Simulation summary

trigonal ordered Hf₀.₅Zr₁.₅Al in P3̄m1 was studied in DFT-LDA, where its density of states within about 0.4 eV of the Fermi energy equals 0.926 states/eV per atom and its formation energy referenced to the P63/mmc phases of Zr₂Al and Hf₂Al equals -1.696 meV/atom.
Within PBEsol+DMFT, a (112̄0)-oriented trigonal NiCo₂Rh surface in P3m1 (3.8 Å film) is found to have a max. long-lived d moment (PM state) of 1.545 μB, a largest equal-time local magnetic moment of any d shell of 1.880 μB and a quasiparticle mass renormalization of 3.851.